compound  system  theory  C-H bond length within the adsorbate [Å]  C-Si bond length within the adsorbate [Å]  longest Si-H bond length within the adsorbate [Å]
SiH3CH3 adsorbed on Si-terminated MnP-type RhSi(011) (axes b < a < c) precovered with 4.4 CH2CHCH2 per nm²  lateral cell area: 1.58 nm²  rev-vdW-DF2  1.10  1.88  1.50